Simulation summary

BaSrHfTiO6 in Pmmm by SCAN (remark: doubtful: it includes the strain energy of another functional's geometry) => energy of mixing from BaSrHf2O6 and BaSrTi2O6 in the Cmmm structure 9.196 meV/atom